At the MACE-MPA-0 (machine-learned potential) level, a Ba₂LaO₆Ta(010) slab [C2/m] (t_film = 6.1 Å) shows a surface energy per unit area of 1.0 J m-2.
According to LDA, the (11-20) surface of SbAs [R3m] (18.3 Å film) (remark: doubtful: it includes the strain energy of another functional's geometry) has a surface energy per unit area of 0.8 J m-2.
According to MEAM (force field), a CoFe₂(100) slab [Fmmm] (t_film = 7.0 Å) has a surface energy per unit area of 2.4 J m-2.
At the PBEsol level, an ordered Cd₀.₅Zn₀.₅S(112̄0) slab [P3m1] (t_film = 3.9 Å) shows a surface energy per unit area of 0.3 J m-2.
According to PBE, a Ba₂S₆ScTa(112̄0) slab [R3̄] (t_film = 7.1 Å) has a surface energy per unit area of 0.4 J m-2.
According to PBE, the (100) surface of orthorhombic ZnGeN2 [Pna21] (5.5 Å film) has a surface energy per unit area of 1.3 J m-2.
At the CHGNet 0.3.0 (machine-learned potential) level, the (11-20) surface of Pb2SSe [R-3m] (4.2 Å film) shows a surface energy per unit area of 0.1 J m-2.
According to MACE-MPA-0 (machine-learned potential), a Cu₂Si₂Th(100) slab [P4/nmm] (t_film = 6.1 Å) has a surface energy per unit area of 1.3 J m-2.